Within HSE06-D3(BJ)//r2SCAN+rVV10, the reaction O-H* + O-Ru(EtCp)* → (O)2Ru* + EtCpH (later ligand exchange; following O-H* + Ru(EtCp)(dmpd) → O-Ru(EtCp)* + Hdmpd; the grafted Ru is bonded to one O and one OH of the surface; dmpd = 2,4-dimethylpentadienyl) on a-SiO2 surface, OH coverage 4.1 nm⁻² (1.45 nm² slab cell) (remark: r2SCAN+rVV10 missed its lab check on barriers; a spin crossing wasn't calculated; may be largely strain; one patch of a glass that a learned potential made) is found to have an energy barrier of 1.18 eV, a backward barrier from the adsorbed products of 0.29 eV and an overall energy barrier including desorption (largest rise from any state to a later one) of 4.06 eV.

The etch step (*Si)SiHF2 → *SiF + SiHF(g) (SiHF leaving) on Si(111) capped by a monolayer of H, one on each topmost Si (lateral cell area of 1.15 nm²) was studied in ωB97M-V//r2SCAN+rVV10 (remark: r2SCAN+rVV10 missed its lab check on barriers; the products lie above the transition state; the saddle covers only part of the step; the saddle may be that of another motion), where its reaction barrier equals 2.24 eV and its overall barrier including desorption (largest rise from any state to a later one) equals 2.62 eV.